Simulation summary

Zr$_2$Pd$_3$Pt$_3$ in Pmmm, no. 47
functional: DFT-r2SCAN
calculated fundamental gap including spin–orbit effects: 0.00 eV

LaZnBi$_2$ in P4/nmm, no. 129
functional: r²SCAN+rVV10
calculated fundamental gap including spin–orbit effects: 0.00 eV

Na$_2$PaI$_8$ in C2/m, no. 12
functional: r²SCAN+rVV10
calculated fundamental gap including spin–orbit effects: 0.00 eV

ZrTa2Al in P4mm
functional: DFT-r2SCAN
calculated fundamental gap including spin–orbit effects: 0.00 eV

Nb$_6$WIr in Amm2, no. 38
functional: DFT-r2SCAN
calculated fundamental gap including spin–orbit effects: 0.00 eV

PtCu$_2$Zn in P4/mmm, no. 123
functional: DFT-r2SCAN
calculated fundamental gap including spin–orbit effects: 0.00 eV

NaNp2F8 in C2/m
functional: DFT-r2SCAN
calculated fundamental gap including spin–orbit effects: 0.00 eV

Mg$_4$Ir$_2$InSi in P$\bar{6}$m2, no. 187
functional: DFT-r2SCAN
calculated fundamental gap including spin–orbit effects: 0.00 eV